First-principles data

r2SCAN with HSE06 band edges gives H in an interstitial position (H_{i}) in orthorhombic ordered MgGe0.5Si0.5N2 in Pmn2_1, #31 (under the most favorable growth conditions for the defect) a formation energy at the VBM for charge state +1 of -0.60 eV and a formation energy at the VBM for charge state -1 of 4.96 eV. r2SCAN with HSE06 band edges predicts that a Sc vacancy (V_{Sc}) in trigonal ScTiSbO6 in P-31c, #163 (under the most favorable growth conditions for the defect) (remark: further charges may be stable) has a formation energy at the VBM for charge state +3 of 3.25 eV, a formation energy at the VBM for charge state +2 of 3.87 eV, a formation energy at the VBM for charge state +1 of 4.90 eV, a formation energy at the VBM for charge state 0 of 6.74 eV and a formation energy at the VBM for charge state -3 of 9.85 eV. r2SCAN+rVV10 with HSE06 band edges gives a La substitutional on Hg (La_{Hg}) in tetragonal HgBeTe2 in I-42d, #122 (under the most favorable growth conditions for the defect) (remark: further charges may be stable) a formation energy at the VBM for charge state +1 of 1.28 eV and a formation energy at the VBM for charge state -1 of 3.83 eV. r2SCAN with HSE06 band edges predicts that a Be substitutional on B (Be_{B}) in alpha-lanthanum metaborate (4e site at (0, 0.78, 0.25), most favorable growth conditions for the defect) (remark: further charges may be stable) has a formation energy at the VBM for charge state 0 of 1.35 eV and a formation energy at the VBM for charge state -1 of 2.65 eV. r2SCAN with HSE06 band edges predicts that an O vacancy (V_{O}) in monoclinic KZr(HPO4)(PO4) in P2/c, #13 (at (0.25, 0.29, 0.21), Wyckoff 4g, synthesis conditions most conducive to this defect) (remark: further charges may be stable) has a formation energy at the VBM for charge state +2 of -3.36 eV, a formation energy at the VBM for charge state +1 of -0.02 eV and a formation energy at the VBM for charge state 0 of 2.82 eV. r2SCAN+rVV10 with HSE06 band edges gives H in an interstitial position (H_{i}) in cubic ordered Mg0.25Cd0.75Se in P-43m, #215 (under the most favorable growth conditions for the defect) a formation energy at the VBM for charge state +1 of 0.58 eV and a formation energy at the VBM for charge state -1 of 3.86 eV. r2SCAN with HSE06 band edges gives a Si vacancy (V_{Si}) in orthorhombic BaSi2O2N2 in Pbcn, #60 (under the most favorable growth conditions for the defect) a formation energy at the VBM for charge state +4 of 2.33 eV, a formation energy at the VBM for charge state +3 of 3.73 eV, a formation energy at the VBM for charge state +1 of 5.86 eV, a formation energy at the VBM for charge state 0 of 7.61 eV, a formation energy at the VBM for charge state -1 of 10.50 eV and a formation energy at the VBM for charge state -2 of 13.51 eV. r2SCAN with HSE06 band edges gives Ho on Mg's site in rutile MgF2 in P42/mnm (in the growth that favours it most) (remark: further charges may be stable) a formation energy at the VBM for charge state +1 of -5.74 eV. r2SCAN with HSE06 band edges predicts that an Al substitutional on Hf (Al_{Hf}) in triclinic Hf2ON2 in P1, #1 (1a site, fractional coordinates 0.53, 0.76, 0.72, growth limit where the defect forms most readily) (remark: further charges may be stable) has a formation energy at the VBM for charge state -1 of 3.89 eV. r2SCAN+rVV10 with HSE06 band edges predicts that interstitial Te in Cd4TeSe3 in R3m (in the growth that favours it most) has a formation energy at the VBM for charge state +2 of 1.93 eV, a formation energy at the VBM for charge state +1 of 2.24 eV and a formation energy at the VBM for charge state 0 of 1.93 eV. r2SCAN with HSE06 band edges gives H in an interstitial position (H_{i}) in tetragonal yttrium niobate (under the most favorable growth conditions for the defect) a formation energy at the VBM for charge state +1 of -1.80 eV, a formation energy at the VBM for charge state 0 of 2.51 eV and a formation energy at the VBM for charge state -1 of 6.29 eV. r2SCAN+rVV10 with HSE06 band edges gives a S substitutional on O (S_{O}) in orthorhombic tin monoxide in Pmn2_1, #31 (under the most favorable growth conditions for the defect) a formation energy at the VBM for charge state +2 of 1.32 eV, a formation energy at the VBM for charge state +1 of 0.79 eV and a formation energy at the VBM for charge state 0 of 0.51 eV.